Computed values

(010)-oriented BiGe2SbTe5 surface in Cm, 6.2 Å film
functional: HSE06@PBE
remark: doubtful: differences from other cells or methods may come from unequal k-meshes, smearings or other settings
theoretical smallest direct gap: 1.170 eV

(010)-oriented AlB3N3P surface in Cm, 7.0 Å film
functional: LAK
theoretical smallest direct gap: 1.309 eV